Computed values

an O dangling bond (backed by two Hf) near the interface of amorphous HfO2 on monolayer WSe2 (1.5 Å into the amorphous HfO2 from interface 1, total charge 0, reaction: O-H + H′2 → O-H′ + HH′) was studied in r²SCAN+rVV10 (remark: one path at one site in one model; HSE06 and r2SCAN have different tops; r2SCAN's zero-point terms may not suit the hybrids; not checked against measurements), where its ΔETS relative to a lone neutral passivated DB and H2 gas equals 3.57 eV. Within RPBE, a Ge dangling bond (backed by three Ge) near the interface of Al2O3 on Ge(001) (0.7 Å into the Ge from interface 1, the upper (001) face of Ge against Al2O3, total charge 0, reaction: Ge-H + H′2 → Ge-H′ + HH′) (remark: one path at one site in one model; an end point may not be fully relaxed; more than one step, with one saddle converged; HSE06 and r2SCAN have different tops; not checked against measurements) is found to have a ΔETS relative to a lone neutral passivated DB and H2 gas of 1.26 eV. Within HSE06, threefold-coordinated Ge atom bonded to two Ge and one O, close to the HfO2/Ge(001) interface (0.4 Å into the Ge from interface 2, the lower (001) face of Ge against HfO2, total charge 0, reaction: Ge-H + H′2 → Ge-H′ + HH′) (remark: one path at one site in one model; an end point may not be fully relaxed; more than one step, with one saddle converged; not checked against measurements) is found to have a ΔETS relative to a lone neutral passivated DB and H2 gas of 1.17 eV.